vdW-DF2 gives the MoOCl$_{4}$/TiN(100) adsorption system with a bare substrate (coverage 0.86 per nm², intact) (remark: partly dissociated, with a bond stretched by over 18%) a shortest bond from adsorbate O to surface Ti of 1.78 Å.